With SCAN, we obtain for MnWV4 (I-4m2) (remark: doubtful: it includes the strain energy of another functional's geometry) a mixing energy relative to WV2 and MnV2 in the Fd-3m structure of 35.65 meV/atom.